When an N dangling bond (backed by three Ga) near the interface of Si$_{3}$N$_{4}$ on the polar faces of GaN (1.0 Å into the GaN from interface 2, the N face, (000-1), of GaN against Si3N4, total charge 0, reaction: among the atoms of N• + H2, a step that breaks N-Si and forms N-H and Si-N) is calculated with RPBE (remark: one path at one site in one model; a more direct path may be much lower; not checked against measurements), the saddle-point energy relative to the neutral dangling bond and H$_{2}$ at infinite separation is 1.09 eV.
When a near-interface Si dangling bond with two C and one N back-bonds at nitrided SiO$_{2}$ on 4H-SiC(11$\bar{2}$0) (0.6 Å into the 4H-SiC from interface 2, total charge 0, reaction: Si• + H2 → Si-H + H) is calculated with HISS (remark: one path at one site in one model; a doubtful saddle; no saddle lies above both ends; the same calculation in HSE06 missed its lab check), the saddle-point energy relative to the neutral dangling bond and H$_{2}$ at infinite separation is 0.84 eV.